We ran r²SCAN on r²SCAN+rVV10 geometries on an F atom (bonded to C; one of 3 alike) of intact adsorbed CF4 on clean m-ZrO₂(1̄11) (coverage 0.75 per nm²) and found that its initial-state Bader charge of F (no core hole) is -0.65 e, its Q_Bader of F (final state, incl. core-hole charge) is 0.10 e, its gain in QTAIM electron population of the adsorbate due to the core hole (exaggerates the charge transfer) is 0.06 and its difference between the highest and lowest initial-state F 1s shifts of like atoms is 0.18 eV.
We ran DFT-r2SCAN on F hopping between interstitial positions in Ti₂AlC [P6₃/mmc, no. 194] (at the highest saddle for diffusion within the (001) plane, F next to 1 Al and 1 Ti, host Al displaced off the lattice sites) and found that its net Bader charge of fluorine is -0.96 e and its Bader atomic volume of fluorine is 11.6 Å^3.
When an F atom (in C4F5; bonded to C; F-C 1.33 Å; one of 4 alike) of reacted hexafluorobutadiene (split into C4F5 (on O) and F (on Hf)) on monoclinic HfO₂(001) after amination, with bridge-bonded NH₂ at 3.8 nm⁻² and bridge-bonded OH at 3.8 nm⁻² (coverage 0.95 per nm²) is calculated with r²SCAN on r²SCAN+rVV10 geometries (remark: the surface is metastable, as it has a lower form; other products may be lower), the initial-state Bader charge of F (no core hole) is -0.68 e, the Q_Bader of F (final state, incl. core-hole charge) is 0.05 e, the gain in QTAIM electron population of the adsorbate due to the core hole (exaggerates the charge transfer) is 0.15 and the difference between the highest and lowest initial-state F 1s shifts of like atoms is 0.32 eV.
We ran DFT-r2SCAN on fluorine trapped by the nitrogen vacancy in NbN [P6̄m2, no. 187] (F next to 6 Nb and 8 N) and found that its net Bader charge of fluorine is -0.82 e and its Bader atomic volume of fluorine is 8.6 Å^3.